1. intermediate complex in the ligand exchange WBr₅ + AlH(CH₃)₂ → WHBr₄ + Al(CH₃)₂Br in the gas phase, doublet, with both the old and the new bonds, off the path: ωB97X-V additional inter-reactant W–Al bond distance 3.26 Å, Mayer bond order of the additional W–Al bond between the two reactants 0.13, total Hirshfeld charge of the reactant 1 fragment -0.03 e, integrated spin density on the atoms of reactant 1 1.00